Simulation summary

We ran harmonic transition-state theory on r²SCAN+rVV10//rev-vdW-DF2 on the CH2C(CH2)CHO* + O* → CH2C(CH2)CO* + OH* step on the (0001) surface of Ru (remark: the same calculation in rev-vdW-DF2 missed its lab check on barriers) and found that its log10 of the forward rate constant in site⁻¹ s⁻¹ at 200 °C and unit coverages is -2.6, its log10 of the forward rate constant in site⁻¹ s⁻¹ at 300 °C and unit coverages is 0.2, its log10 of the forward rate constant in site⁻¹ s⁻¹ at 400 °C and unit coverages is 2.2 and its log10 of the reverse rate constant in s⁻¹ at 300 °C, per site at unit coverages is 4.2.